Relaxed structures from a DFT study of Ru at the coincidence interface of Ir(111) with β-Si3N4(0001)

They can include metastable forms and reference structures, such as a clean host or a free molecule. Learned potentials proposed many of the starting structures, and made any amorphous part.

A periodic cell (Ir124N96RuSi72), relaxed in r2SCAN with the first 67 atoms held:
293
Lattice="13.5935 0 0 -6.7967 11.7723 0 -0.6622 -0.2067 22.9038" pbc="T T T"
Ir -0.175 1.789 1.442
Ir 5.171 1.795 1.435
Ir 10.735 1.868 1.389
Ir 0.954 4.197 1.37
Ir -2.969 6.338 1.383
Ir -3.002 11.196 1.44
Ir -0.253 11.193 1.434
Ir 9.219 4.051 1.47
Ir 7.773 6.46 1.53
Ir -0.32 6.565 1.455
Ir 2.485 6.605 1.521
Ir 5.256 11.116 1.526
Ir -1.621 4.132 1.635
Ir 3.691 4.161 1.587
Ir 6.486 4.155 1.584
Ir -4.312 8.729 1.578
Ir 1.13 8.877 1.57
Ir 3.842 8.855 1.643
Ir -5.702 11.151 1.582
Ir 2.544 11.29 1.57
Ir 2.469 1.737 1.694
Ir 7.839 1.787 1.68
Ir 5.148 6.513 1.658
Ir 6.515 8.815 1.656
Ir -1.596 8.893 1.679
Si 2.797 -0.15 20.997
N 4.523 0.003 20.964
N 11.264 1.145 21
N 2.027 1.412 20.97
N 6.979 1.462 20.963
Si 5.244 1.575 20.997
N 0.154 5.288 21.009
N 8.917 5.367 21.014
N -2.249 8.92 20.965
N 1.953 9.21 21.017
N 6.962 9.413 21.047
Si -1.275 10.36 20.984
Si -1.239 2.528 21.108
Si 9.57 3.732 21.108
N 4.636 4.958 21.062
Si -1.589 5.54 21.111
Si 5.614 6.447 21.135
Si 2.742 7.613 21.112
Si 5.185 9.518 21.121
N -2.284 3.933 21.216
N 4.514 7.858 21.194
N 8.872 -0.081 22.366
Si 10.645 0.282 22.378
Si 7.887 1.444 22.43
Si 1.595 2.211 22.436
N 4.719 2.359 22.413
N 2.426 3.825 22.381
Si 4.23 4.003 22.446
Si 1.222 5.179 22.379
Si 8.481 6.345 22.387
N 6.786 6.453 22.375
N 2.162 6.594 22.355
N -4.546 8.063 22.375
Si -2.733 8.147 22.429
Si -5.604 9.538 22.435
Si 1.342 10.043 22.408
N -0.333 10.408 22.403
N 4.593 10.528 22.363
N -4.419 10.777 22.409
N -0.151 2.511 22.5
N 9.013 2.805 22.5
N -2.12 6.487 22.5
Ir 11.98 1.028 3.638
Ir 1.071 5.694 3.635
Ir 9.274 5.687 3.649
Ir 3.864 0.973 3.744
Ir 6.496 0.973 3.746
Ir -4.332 10.395 3.744
Ir 1.106 10.446 3.74
Ir -1.625 10.463 3.738
Ir 1.072 0.992 3.801
Ir 9.277 1.036 3.81
Ir -0.261 3.345 3.789
Ir 2.425 3.344 3.828
Ir 5.146 3.345 3.75
Ir 7.905 3.37 3.785
Ir 10.62 3.365 3.812
Ir -1.616 5.698 3.787
Ir 3.773 5.71 3.784
Ir 6.527 5.686 3.79
Ir -2.971 8.034 3.809
Ir -0.252 8.048 3.772
Ir 7.906 8.03 3.769
Ir 2.435 8.077 3.771
Ir 5.168 8.063 3.827
Ir 6.551 10.422 3.805
Ir 3.84 10.456 3.765
Ir 7.902 0.228 5.941
Ir -0.279 0.207 6.016
Ir 2.439 0.215 5.977
Ir 5.166 0.227 5.999
Ir 10.63 0.206 5.987
Ir -1.626 2.548 5.978
Ir 1.081 2.558 6.01
Ir 3.818 2.555 5.992
Ir 6.536 2.564 5.982
Ir 9.26 2.589 6.01
Ir -2.994 4.937 5.986
Ir -0.246 4.918 5.972
Ir 2.45 4.93 5.971
Ir 5.15 4.902 5.974
Ir 7.882 4.938 5.992
Ir -4.363 7.267 5.955
Ir -1.61 7.262 5.959
Ir 1.122 7.277 5.976
Ir 3.797 7.281 6.011
Ir 6.526 7.267 6.017
Ir -5.696 9.628 5.981
Ir -2.991 9.629 5.957
Ir -0.267 9.636 5.953
Ir 2.454 9.64 5.969
Ir 5.18 9.633 6.025
Ir -0.251 6.492 8.14
Ir -1.63 8.826 8.123
Ir 1.091 8.839 8.144
Ir -2.978 11.19 8.132
Ir 2.471 11.206 8.15
Ir -0.2 11.264 8.143
Ir 2.484 1.755 8.234
Ru 5.19 1.786 8.187
Ir 7.901 1.8 8.19
Ir 10.648 1.797 8.222
Ir 1.095 4.147 8.2
Ir 3.803 4.129 8.181
Ir 6.53 4.124 8.183
Ir -1.609 4.15 8.16
Ir 9.258 4.162 8.226
Ir -3.05 6.537 8.198
Ir 5.15 6.463 8.186
Ir -4.355 8.826 8.23
Ir 3.788 8.838 8.194
Ir 6.514 8.845 8.23
Ir -5.714 11.22 8.223
Ir -0.278 1.76 8.257
Ir 2.415 6.491 8.344
Ir 7.902 6.525 8.261
Ir 5.17 11.171 8.325
Ir -1.493 10.417 10.172
Ir 9.288 0.998 10.327
Ir 2.452 3.337 10.334
Ir -1.674 5.831 10.25
Ir -0.29 8.036 10.293
Ir 5.073 7.991 10.334
Ir -4.339 10.454 10.347
Ir 3.917 0.917 10.384
Ir 6.706 0.981 10.429
Ir -0.237 3.267 10.415
Ir 5.209 3.284 10.407
Ir 7.94 3.361 10.419
Ir 10.678 3.424 10.419
Ir 6.527 5.688 10.385
Ir 1.157 10.388 10.357
Ir 11.896 0.939 10.486
Ir 1.167 1.052 10.496
Ir 3.808 5.556 10.475
Ir 9.209 5.804 10.504
Ir 7.841 8.11 10.494
Ir 6.577 10.422 10.502
Ir 0.967 5.626 10.569
Ir -2.935 8.208 10.58
Ir 2.309 7.999 10.664
Ir 3.787 10.353 10.666
N 2.165 9.659 11.967
Si 5.174 1.828 12.412
N 7.012 9.31 12.362
Si 5.246 9.521 12.443
Si -1.432 10.386 12.439
N 4.329 0.197 12.491
N 11.578 1.091 12.51
N 1.702 1.238 12.498
N 6.811 1.343 12.499
Si -1.174 2.577 12.498
Si 9.38 3.759 12.455
N -2.395 3.868 12.507
N 0.153 5.419 12.519
N 8.99 5.414 12.525
Si -1.57 5.522 12.499
Si 5.79 6.307 12.471
Si 3.229 6.897 12.507
N 4.782 7.819 12.47
N -2.334 8.899 12.488
Si -4.201 11.55 12.453
N 4.26 5.401 12.646
Si 1.547 10.221 13.643
N 9.074 0.048 13.683
N -0.244 10.328 13.745
Si 10.86 0.213 13.783
Si 7.954 1.42 13.774
Si 1.467 2.297 13.82
N 2.205 3.911 13.767
N -4.569 7.864 13.832
Si -2.819 8.015 13.849
Si -5.584 9.287 13.814
N 4.713 2.635 13.878
N 8.949 2.872 13.877
Si 3.915 4.186 13.886
Si 1.158 5.336 13.871
Si 8.389 6.248 13.877
N -2.094 6.41 13.905
N 2.241 6.743 13.908
N 4.757 10.357 13.88
N -4.568 10.687 13.909
N -0.235 2.616 13.951
N 6.637 6.322 13.952
N 2.007 9.315 15.14
N 4.521 0.016 15.211
Si -1.228 10.331 15.236
N 11.322 1.05 15.274
N 2.005 1.446 15.276
N 6.993 1.446 15.263
Si 5.234 1.66 15.263
Si -1.26 2.507 15.331
Si 9.52 3.739 15.304
N -2.311 3.927 15.297
N 4.49 5.001 15.334
N 0.184 5.39 15.325
N 8.835 5.364 15.328
Si -1.584 5.548 15.33
Si 5.56 6.41 15.333
Si 2.734 7.691 15.267
N 4.512 7.851 15.251
N -2.265 8.888 15.282
N 6.999 9.286 15.272
Si 5.243 9.473 15.3
Si -4.053 11.6 15.287
Si 1.533 10.16 16.637
N 9.046 0.006 16.668
Si 10.811 0.191 16.702
Si 7.995 1.44 16.692
Si 1.519 2.319 16.713
N 4.751 2.511 16.717
N 9.026 2.885 16.746
N 2.241 3.946 16.726
Si 1.199 5.39 16.734
Si 8.324 6.233 16.743
N 2.218 6.851 16.723
N -4.55 7.857 16.731
Si -2.784 8.043 16.719
Si -5.597 9.289 16.716
N -0.234 10.318 16.67
N 4.746 10.341 16.733
N -4.566 10.741 16.72
N -0.252 2.485 16.76
Si 4.007 4.126 16.753
N -2.059 6.422 16.764
N 6.552 6.406 16.766
N 4.517 0.007 18.115
N 11.321 1.044 18.149
N 2.007 1.447 18.148
N 7.01 1.457 18.137
Si 5.237 1.63 18.143
N -2.264 8.894 18.147
N 2.014 9.295 18.108
Si -1.231 10.343 18.119
Si -4.05 11.595 18.147
Si -1.244 2.492 18.197
Si 9.541 3.745 18.189
N -2.286 3.93 18.217
N 4.528 4.98 18.191
N 0.205 5.396 18.172
N 8.802 5.358 18.177
Si -1.564 5.553 18.2
Si 5.559 6.429 18.208
Si 2.747 7.677 18.17
N 4.511 7.859 18.196
N 6.998 9.316 18.163
Si 5.227 9.481 18.185
N 9.05 0.001 19.613
Si 10.815 0.195 19.585
Si 8.012 1.447 19.57
Si 1.52 2.319 19.582
N -0.253 2.482 19.639
N 4.747 2.496 19.581
N 9.04 2.896 19.635
N 2.254 3.944 19.645
Si 4.036 4.119 19.625
Si 1.202 5.38 19.599
Si 8.32 6.231 19.605
N -2.048 6.415 19.641
N 6.56 6.431 19.635
N 2.249 6.809 19.607
N -4.559 7.859 19.637
Si -2.785 8.034 19.579
Si -5.606 9.312 19.606
Si 1.523 10.143 19.565
N -0.236 10.332 19.555
N 4.727 10.345 19.617
N -4.554 10.737 19.58

A periodic cell (Ir124N96RuSi72), relaxed in r2SCAN with the first 67 atoms held:
293
Lattice="13.5935 0 0 -6.7967 11.7723 0 -0.6622 -0.2067 22.9038" pbc="T T T"
Ir -0.175 1.789 1.442
Ir 5.171 1.795 1.435
Ir 10.735 1.868 1.389
Ir 0.954 4.197 1.37
Ir -2.969 6.338 1.383
Ir -3.002 11.196 1.44
Ir -0.253 11.193 1.434
Ir 9.219 4.051 1.47
Ir 7.773 6.46 1.53
Ir -0.32 6.565 1.455
Ir 2.485 6.605 1.521
Ir 5.256 11.116 1.526
Ir -1.621 4.132 1.635
Ir 3.691 4.161 1.587
Ir 6.486 4.155 1.584
Ir -4.312 8.729 1.578
Ir 1.13 8.877 1.57
Ir 3.842 8.855 1.643
Ir -5.702 11.151 1.582
Ir 2.544 11.29 1.57
Ir 2.469 1.737 1.694
Ir 7.839 1.787 1.68
Ir 5.148 6.513 1.658
Ir 6.515 8.815 1.656
Ir -1.596 8.893 1.679
Si 2.797 -0.15 20.997
N 4.523 0.003 20.964
N 11.264 1.145 21
N 2.027 1.412 20.97
N 6.979 1.462 20.963
Si 5.244 1.575 20.997
N 0.154 5.288 21.009
N 8.917 5.367 21.014
N -2.249 8.92 20.965
N 1.953 9.21 21.017
N 6.962 9.413 21.047
Si -1.275 10.36 20.984
Si -1.239 2.528 21.108
Si 9.57 3.732 21.108
N 4.636 4.958 21.062
Si -1.589 5.54 21.111
Si 5.614 6.447 21.135
Si 2.742 7.613 21.112
Si 5.185 9.518 21.121
N -2.284 3.933 21.216
N 4.514 7.858 21.194
N 8.872 -0.081 22.366
Si 10.645 0.282 22.378
Si 7.887 1.444 22.43
Si 1.595 2.211 22.436
N 4.719 2.359 22.413
N 2.426 3.825 22.381
Si 4.23 4.003 22.446
Si 1.222 5.179 22.379
Si 8.481 6.345 22.387
N 6.786 6.453 22.375
N 2.162 6.594 22.355
N -4.546 8.063 22.375
Si -2.733 8.147 22.429
Si -5.604 9.538 22.435
Si 1.342 10.043 22.408
N -0.333 10.408 22.403
N 4.593 10.528 22.363
N -4.419 10.777 22.409
N -0.151 2.511 22.5
N 9.013 2.805 22.5
N -2.12 6.487 22.5
Ir 11.981 1.027 3.638
Ir 1.073 5.694 3.635
Ir 9.274 5.687 3.649
Ir 3.864 0.972 3.741
Ir 6.497 0.972 3.745
Ir 5.147 3.344 3.746
Ir -4.332 10.394 3.744
Ir 1.108 10.445 3.74
Ir -1.624 10.466 3.741
Ir 1.071 0.99 3.8
Ir 9.278 1.035 3.809
Ir -0.26 3.345 3.79
Ir 2.429 3.342 3.832
Ir 7.902 3.369 3.789
Ir 10.621 3.365 3.812
Ir -1.615 5.697 3.786
Ir 3.776 5.712 3.785
Ir 6.527 5.687 3.792
Ir -2.971 8.033 3.809
Ir -0.25 8.048 3.773
Ir 7.909 8.03 3.765
Ir 2.435 8.077 3.767
Ir 5.169 8.061 3.83
Ir 6.551 10.42 3.805
Ir 3.841 10.454 3.765
Ir 7.905 0.226 5.939
Ir -0.279 0.205 6.016
Ir 2.437 0.211 5.975
Ir 5.166 0.219 5.992
Ir 10.632 0.204 5.986
Ir -1.625 2.547 5.978
Ir 1.081 2.557 6.009
Ir 3.811 2.56 5.982
Ir 6.544 2.567 5.974
Ir 9.262 2.589 6.007
Ir -2.993 4.936 5.986
Ir -0.244 4.918 5.972
Ir 2.453 4.931 5.972
Ir 5.153 4.911 5.982
Ir 7.883 4.94 5.993
Ir -4.364 7.267 5.955
Ir -1.61 7.26 5.957
Ir 1.126 7.276 5.976
Ir 3.806 7.275 6.026
Ir 6.52 7.262 6.03
Ir -5.698 9.624 5.982
Ir -2.992 9.625 5.956
Ir -0.264 9.632 5.951
Ir 2.457 9.637 5.969
Ir 5.182 9.63 6.027
Ir -0.253 6.492 8.14
Ir -1.628 8.824 8.122
Ir 1.094 8.839 8.143
Ir -2.983 11.179 8.132
Ir 2.475 11.206 8.15
Ir -0.192 11.251 8.143
Ir 2.469 1.749 8.232
Ir 5.189 1.788 8.178
Ir 7.915 1.792 8.187
Ir 10.646 1.796 8.223
Ir -1.608 4.149 8.159
Ir 1.095 4.148 8.2
Ir 3.804 4.148 8.183
Ir 6.533 4.142 8.184
Ir 9.261 4.162 8.225
Ir -3.045 6.535 8.198
Ru 5.152 6.464 8.196
Ir -4.354 8.826 8.23
Ir 3.795 8.828 8.194
Ir 6.509 8.833 8.232
Ir -5.712 11.22 8.224
Ir -0.273 1.758 8.256
Ir 2.428 6.486 8.343
Ir 7.893 6.52 8.262
Ir 5.171 11.166 8.326
Ir -1.491 10.415 10.172
Ir 9.291 0.996 10.329
Ir 2.453 3.336 10.334
Ir -1.672 5.829 10.251
Ir -0.287 8.033 10.292
Ir 5.077 7.989 10.327
Ir -4.338 10.452 10.348
Ir 3.924 0.912 10.396
Ir 6.712 0.979 10.44
Ir -0.236 3.266 10.415
Ir 5.214 3.287 10.409
Ir 7.944 3.358 10.417
Ir 10.68 3.423 10.42
Ir 6.528 5.686 10.384
Ir 1.16 10.385 10.357
Ir 11.899 0.937 10.485
Ir 1.167 1.052 10.5
Ir 3.812 5.556 10.467
Ir 9.212 5.802 10.5
Ir 7.841 8.106 10.492
Ir 6.578 10.418 10.501
Ir 0.968 5.624 10.566
Ir -2.933 8.205 10.58
Ir 2.313 7.996 10.661
Ir 3.789 10.35 10.664
N 2.168 9.656 11.967
Si 5.175 1.832 12.413
N 7.011 9.308 12.363
Si 5.246 9.521 12.443
Si -1.432 10.385 12.439
N 4.327 0.198 12.491
N 11.579 1.091 12.509
N 1.699 1.237 12.499
N 6.811 1.339 12.504
Si -1.174 2.577 12.498
Si 9.38 3.759 12.455
N -2.395 3.868 12.507
N 0.154 5.42 12.519
N 8.986 5.413 12.523
Si -1.57 5.521 12.499
Si 5.787 6.31 12.472
Si 3.228 6.899 12.508
N 4.781 7.82 12.469
N -2.335 8.899 12.488
Si -4.202 11.55 12.454
N 4.258 5.404 12.646
Si 1.548 10.22 13.642
N 9.075 0.047 13.683
N -0.244 10.327 13.745
Si 10.86 0.213 13.782
Si 7.956 1.419 13.776
Si 1.466 2.298 13.821
N 2.205 3.911 13.767
N -4.569 7.863 13.831
Si -2.819 8.015 13.849
Si -5.584 9.286 13.814
N 4.713 2.636 13.879
N 8.949 2.872 13.877
Si 3.915 4.188 13.885
Si 1.158 5.337 13.871
Si 8.388 6.248 13.876
N -2.094 6.409 13.905
N 2.24 6.745 13.908
N 4.757 10.357 13.881
N -4.569 10.686 13.909
N -0.235 2.617 13.951
N 6.636 6.322 13.952
N 2.007 9.315 15.14
N 4.521 0.016 15.21
Si -1.228 10.331 15.235
N 11.322 1.05 15.274
N 2.005 1.446 15.276
N 6.994 1.446 15.264
Si 5.234 1.66 15.263
Si -1.26 2.507 15.331
Si 9.52 3.739 15.304
N -2.311 3.927 15.298
N 4.489 5.002 15.334
N 0.184 5.39 15.325
N 8.835 5.364 15.327
Si -1.584 5.548 15.33
Si 5.559 6.41 15.333
Si 2.734 7.691 15.267
N 4.511 7.852 15.251
N -2.265 8.888 15.282
N 6.999 9.286 15.273
Si 5.244 9.473 15.3
Si -4.053 11.6 15.287
Si 1.533 10.16 16.637
N 9.046 0.007 16.668
Si 10.811 0.191 16.702
Si 7.995 1.44 16.693
Si 1.519 2.319 16.713
N 4.751 2.511 16.717
N 9.026 2.885 16.746
N 2.241 3.946 16.726
Si 1.199 5.39 16.734
Si 8.324 6.233 16.743
N 2.218 6.851 16.723
N -4.55 7.857 16.731
Si -2.784 8.043 16.719
Si -5.597 9.289 16.716
N -0.234 10.318 16.67
N 4.746 10.341 16.733
N -4.566 10.741 16.72
N -0.252 2.485 16.76
Si 4.007 4.126 16.752
N -2.059 6.422 16.764
N 6.552 6.406 16.766
N 4.517 0.007 18.114
N 11.321 1.044 18.149
N 2.007 1.447 18.148
N 7.01 1.457 18.138
Si 5.237 1.63 18.143
N -2.265 8.894 18.147
N 2.014 9.295 18.108
Si -1.231 10.343 18.119
Si -4.05 11.595 18.147
Si -1.244 2.493 18.197
Si 9.541 3.745 18.189
N -2.286 3.93 18.217
N 4.528 4.98 18.191
N 0.205 5.396 18.172
N 8.802 5.358 18.176
Si -1.564 5.553 18.2
Si 5.559 6.429 18.208
Si 2.746 7.677 18.171
N 4.511 7.859 18.197
N 6.998 9.316 18.163
Si 5.227 9.481 18.185
N 9.05 0.001 19.613
Si 10.815 0.195 19.585
Si 8.012 1.447 19.571
Si 1.52 2.319 19.583
N -0.252 2.482 19.639
N 4.747 2.496 19.581
N 9.04 2.897 19.635
N 2.254 3.944 19.645
Si 4.036 4.119 19.625
Si 1.202 5.38 19.599
Si 8.32 6.231 19.605
N -2.048 6.415 19.641
N 6.56 6.431 19.635
N 2.249 6.809 19.607
N -4.559 7.859 19.637
Si -2.785 8.034 19.579
Si -5.606 9.312 19.606
Si 1.523 10.143 19.566
N -0.236 10.332 19.555
N 4.727 10.346 19.617
N -4.554 10.737 19.58

A periodic cell (Ir124N96RuSi72), relaxed in r2SCAN with the first 67 atoms held:
293
Lattice="13.5935 0 0 -6.7967 11.7723 0 -0.6622 -0.2067 22.9038" pbc="T T T"
Ir -0.175 1.789 1.442
Ir 5.171 1.795 1.435
Ir 10.735 1.868 1.389
Ir 0.954 4.197 1.37
Ir -2.969 6.338 1.383
Ir -3.002 11.196 1.44
Ir -0.253 11.193 1.434
Ir 9.219 4.051 1.47
Ir 7.773 6.46 1.53
Ir -0.32 6.565 1.455
Ir 2.485 6.605 1.521
Ir 5.256 11.116 1.526
Ir -1.621 4.132 1.635
Ir 3.691 4.161 1.587
Ir 6.486 4.155 1.584
Ir -4.312 8.729 1.578
Ir 1.13 8.877 1.57
Ir 3.842 8.855 1.643
Ir -5.702 11.151 1.582
Ir 2.544 11.29 1.57
Ir 2.469 1.737 1.694
Ir 7.839 1.787 1.68
Ir 5.148 6.513 1.658
Ir 6.515 8.815 1.656
Ir -1.596 8.893 1.679
Si 2.797 -0.15 20.997
N 4.523 0.003 20.964
N 11.264 1.145 21
N 2.027 1.412 20.97
N 6.979 1.462 20.963
Si 5.244 1.575 20.997
N 0.154 5.288 21.009
N 8.917 5.367 21.014
N -2.249 8.92 20.965
N 1.953 9.21 21.017
N 6.962 9.413 21.047
Si -1.275 10.36 20.984
Si -1.239 2.528 21.108
Si 9.57 3.732 21.108
N 4.636 4.958 21.062
Si -1.589 5.54 21.111
Si 5.614 6.447 21.135
Si 2.742 7.613 21.112
Si 5.185 9.518 21.121
N -2.284 3.933 21.216
N 4.514 7.858 21.194
N 8.872 -0.081 22.366
Si 10.645 0.282 22.378
Si 7.887 1.444 22.43
Si 1.595 2.211 22.436
N 4.719 2.359 22.413
N 2.426 3.825 22.381
Si 4.23 4.003 22.446
Si 1.222 5.179 22.379
Si 8.481 6.345 22.387
N 6.786 6.453 22.375
N 2.162 6.594 22.355
N -4.546 8.063 22.375
Si -2.733 8.147 22.429
Si -5.604 9.538 22.435
Si 1.342 10.043 22.408
N -0.333 10.408 22.403
N 4.593 10.528 22.363
N -4.419 10.777 22.409
N -0.151 2.511 22.5
N 9.013 2.805 22.5
N -2.12 6.487 22.5
Ir 11.98 1.028 3.64
Ir 1.072 5.694 3.634
Ir 9.274 5.686 3.649
Ir 3.863 0.972 3.741
Ir 6.497 0.973 3.745
Ir 5.147 3.346 3.749
Ir -4.332 10.393 3.744
Ir 1.108 10.446 3.741
Ir -1.624 10.467 3.74
Ir 1.07 0.992 3.8
Ir 9.279 1.036 3.811
Ir -0.26 3.346 3.785
Ir 2.426 3.343 3.83
Ir 7.902 3.37 3.785
Ir 10.62 3.364 3.815
Ir -1.616 5.696 3.787
Ir 3.774 5.711 3.784
Ir 6.527 5.686 3.789
Ir -2.971 8.033 3.809
Ir -0.251 8.047 3.773
Ir 7.906 8.029 3.77
Ir 2.437 8.077 3.772
Ir 5.169 8.063 3.826
Ir 6.55 10.423 3.805
Ir 3.84 10.455 3.763
Ir 7.906 0.228 5.941
Ir -0.282 0.208 6.016
Ir 2.435 0.213 5.976
Ir 5.166 0.219 5.992
Ir 10.63 0.212 5.996
Ir -1.629 2.545 5.985
Ir 1.079 2.557 6.01
Ir 3.81 2.558 5.979
Ir 6.547 2.567 5.974
Ir 9.267 2.584 6.017
Ir -2.993 4.933 5.988
Ir -0.248 4.916 5.973
Ir 2.448 4.931 5.971
Ir 5.152 4.903 5.974
Ir 7.885 4.938 5.991
Ir -4.363 7.266 5.956
Ir -1.61 7.259 5.959
Ir 1.123 7.277 5.976
Ir 3.798 7.282 6.012
Ir 6.526 7.266 6.017
Ir -5.697 9.627 5.981
Ir -2.992 9.626 5.956
Ir -0.265 9.633 5.952
Ir 2.455 9.642 5.971
Ir 5.18 9.634 6.025
Ir -0.248 6.495 8.141
Ir -1.63 8.824 8.123
Ir 1.088 8.839 8.143
Ir -2.985 11.18 8.132
Ir -0.191 11.253 8.144
Ir 2.474 1.755 8.232
Ir 5.186 1.786 8.178
Ir 7.922 1.795 8.19
Ru 10.646 1.794 8.236
Ir -1.614 4.138 8.158
Ir 1.09 4.146 8.2
Ir 3.796 4.137 8.181
Ir 6.54 4.132 8.184
Ir 9.268 4.15 8.228
Ir -3.05 6.534 8.198
Ir 5.151 6.465 8.186
Ir -4.352 8.828 8.23
Ir 3.789 8.839 8.194
Ir 6.516 8.842 8.229
Ir -5.718 11.22 8.223
Ir 2.48 11.215 8.151
Ir -0.29 1.759 8.256
Ir 2.417 6.487 8.344
Ir 7.899 6.524 8.261
Ir 5.165 11.178 8.325
Ir -1.673 5.829 10.249
Ir -1.491 10.416 10.172
Ir 9.294 1 10.325
Ir 2.45 3.337 10.334
Ir -0.289 8.034 10.294
Ir 5.073 7.991 10.334
Ir -4.34 10.454 10.347
Ir 3.924 0.911 10.398
Ir 6.711 0.978 10.439
Ir -0.238 3.266 10.415
Ir 5.212 3.285 10.409
Ir 7.946 3.358 10.422
Ir 10.678 3.427 10.405
Ir 6.529 5.685 10.388
Ir 1.158 10.386 10.356
Ir 11.901 0.94 10.477
Ir 1.168 1.052 10.496
Ir 3.809 5.553 10.478
Ir 9.21 5.803 10.503
Ir 7.842 8.109 10.494
Ir 6.578 10.421 10.499
Ir 0.965 5.625 10.568
Ir -2.935 8.206 10.579
Ir 2.309 7.999 10.663
Ir 3.789 10.355 10.663
N 2.166 9.659 11.967
Si 5.175 1.831 12.413
N 7.011 9.309 12.362
Si 5.246 9.522 12.442
Si -1.434 10.385 12.439
N 4.326 0.197 12.492
N 11.565 1.095 12.504
N 1.697 1.237 12.498
N 6.811 1.34 12.503
Si -1.179 2.577 12.497
Si 9.379 3.759 12.456
N -2.398 3.867 12.508
N 0.151 5.418 12.519
N 8.989 5.414 12.525
Si -1.573 5.519 12.498
Si 5.788 6.308 12.472
Si 3.227 6.899 12.508
N 4.781 7.821 12.47
N -2.335 8.898 12.488
Si -4.203 11.55 12.453
N 4.258 5.403 12.648
Si 1.546 10.22 13.642
N 9.072 0.048 13.683
N -0.245 10.327 13.745
Si 10.857 0.214 13.781
Si 7.954 1.42 13.777
Si 1.464 2.297 13.819
N 2.203 3.911 13.767
N -4.57 7.864 13.832
Si -2.819 8.015 13.849
Si -5.585 9.287 13.814
N -0.238 2.614 13.949
N 4.712 2.636 13.879
N 8.947 2.872 13.878
Si 3.914 4.187 13.886
Si 1.156 5.336 13.87
Si 8.388 6.248 13.877
N -2.095 6.409 13.905
N 2.238 6.744 13.908
N 4.757 10.359 13.879
N -4.57 10.687 13.909
N 6.636 6.322 13.953
N 2.006 9.315 15.14
N 4.52 0.016 15.211
N 4.51 7.852 15.25
Si -1.229 10.331 15.235
N 11.32 1.05 15.274
N 2.004 1.446 15.275
N 6.992 1.446 15.264
Si 5.232 1.66 15.263
Si -1.262 2.507 15.331
Si 9.519 3.74 15.305
N -2.312 3.927 15.299
N 4.488 5.002 15.334
N 0.183 5.389 15.325
N 8.834 5.364 15.328
Si -1.585 5.548 15.33
Si 5.559 6.41 15.333
Si 2.733 7.691 15.266
N -2.266 8.888 15.282
N 6.998 9.286 15.272
Si 5.242 9.473 15.299
Si -4.054 11.6 15.287
Si 1.533 10.16 16.637
N 9.045 0.007 16.668
Si 10.81 0.191 16.701
Si 7.994 1.44 16.693
Si 1.518 2.319 16.712
N 4.75 2.511 16.717
N 9.025 2.885 16.747
N 2.24 3.946 16.726
Si 1.198 5.39 16.734
Si 8.323 6.234 16.743
N 2.217 6.851 16.722
N -4.551 7.857 16.731
Si -2.785 8.043 16.719
Si -5.598 9.289 16.715
N -0.234 10.318 16.67
N 4.745 10.341 16.733
N -4.567 10.741 16.72
N -0.252 2.484 16.76
Si 4.006 4.126 16.753
N -2.059 6.422 16.763
N 6.551 6.406 16.766
N 4.516 0.007 18.115
N 11.32 1.044 18.149
N 2.007 1.447 18.147
N 7.009 1.457 18.138
Si 5.236 1.63 18.143
N -2.265 8.894 18.147
N 2.013 9.295 18.108
Si -1.231 10.343 18.119
Si -4.05 11.595 18.147
Si -1.244 2.492 18.196
Si 9.541 3.745 18.19
N -2.286 3.93 18.217
N 4.527 4.98 18.191
N 0.205 5.396 18.172
N 8.801 5.359 18.177
Si -1.565 5.553 18.2
Si 5.558 6.429 18.208
Si 2.746 7.677 18.17
N 4.511 7.859 18.196
N 6.997 9.316 18.163
Si 5.227 9.481 18.185
N 9.05 0.001 19.613
Si 10.815 0.195 19.585
Si 8.011 1.447 19.57
Si 1.519 2.319 19.582
N -0.253 2.482 19.639
N 4.747 2.496 19.581
N 9.039 2.897 19.635
N 2.253 3.944 19.645
Si 4.035 4.119 19.625
Si 1.201 5.38 19.598
Si 8.32 6.231 19.605
N -2.048 6.416 19.641
N 6.56 6.431 19.635
N 2.248 6.809 19.607
N -4.559 7.86 19.637
Si -2.785 8.034 19.579
Si -5.606 9.313 19.606
Si 1.522 10.143 19.565
N -0.237 10.332 19.555
N 4.727 10.346 19.617
N -4.554 10.738 19.58
